* interstitial O at the Al-terminated θ-CuAl2(001)/N-terminated WC-type TaN(0001) coincidence interface, areal solute density 1/1.08 nm⁻², commensurate 3:15 surface cells, θ = 15°, ε(TaN) = 0.1%, -3.7%: PBEsol (remark: the same calculation in r2SCAN missed its lab check; an idealized interface, with no sites tried inside the TaN; the fracture surfaces are metastable; the conductor would break within itself first) Rice-Wang change in the work of separation per solute atom (negative if embrittling) (solute on the CuAl2 fracture surface) 0.10 eV
* Pt at the Σ3 (112)[1-10] symmetric tilt grain boundary in fcc Rh, one solute atom per 0.71 nm²: RPBE (remark: only its sign in r2SCAN was checked against measurements) Rice-Wang change in the work of separation per solute atom (negative if embrittling) (solute left where the cleavage finds it) -0.16 eV
* Ar at the bcc Mo Σ13 (431)[-111] symmetric tilt boundary, area per solute atom of 1.01 nm²: RPBE (remark: only its sign in r2SCAN was checked against measurements) Rice-Wang change in the work of separation per solute atom (negative if embrittling) (solute left where the cleavage finds it) -5.47 eV
* substitutional Ti on the Ni site at the NiAl(110)/Ru(0001) coincidence interface, areal solute density 1/0.93 nm⁻², commensurate 8:15 surface cells, θ = 30°, ε(Ru) = -0.2%, -2.2%: RPBE (remark: the same calculation in r2SCAN missed its lab check; an idealized interface, with no sites tried inside the Ru; the conductor would break within itself first) Rice-Wang change in the work of separation per solute atom (negative if embrittling) (solute on the Ru fracture surface) 0.51 eV